Ge vacancy near the Al2O3/Ge(001) interface, 4-fold Ge-coordinated site in Ge, 4.7 Å away from interface 1, where the upper Ge(001) face meets Al2O3 by HISS (remark: one site in one model; shallow levels aren't counted) -> stable charge with the Fermi level at the VBM of Ge 0.00 e, stable charge with the Fermi level at the CBM of Ge -3 e